{"formula": "Co substituting for Sc at the coincidence interface of Al3Sc(111) with O-terminated α-quartz SiO2(0001)", "case": "substituting for Sc 3.1 Å from the interface plane, one solute atom per 0.87 nm², matched at 3:4 surface cells, rotated by 30°, SiO2 strained by 1.7% and 1.7%", "xc": "r2SCAN meta-GGA", "remark": "not checked against measurements; an idealized interface, with no sites tried inside the SiO2; the partner has distorted; a lower structure may exist", "segregation energy E_seg (zero: solute substituting in bulk Al3Sc, negative: bound) [eV]": -0.46}